| compound | space group | case | functional | computed Eg [eV] |
|---|---|---|---|---|
| pyrite-type MgSe2 | - | - | DD-RSH-CAM with spin-orbit coupling | 3.01 |
| NaSnSbTe3 | P3m1 | - | hybrid DFT (HSE06) | 0.75 |
| Rh2UO6 | P42/mnm | - | DD-r2SCANH with spin-orbit coupling | 1.39 |
| Tl3GeTe3 | P-1 | - | hybrid DFT (HSE06) | 1.02 |
| gallium leucite (KGaSi2O6) | - | - | hybrid DFT (HSE06) | 6.26 |
| Y6Bi17NiO36 | P1 | - | hybrid DFT (HSE06) | 1.83 |
| Sn3GeO5 | P2_1 | start: r²SCAN | GW (G0W0 from r2SCAN) | 2.91 |
| LiSr2Ge2 | P4/mbm | - | DFT (r2SCAN) | 0.00 |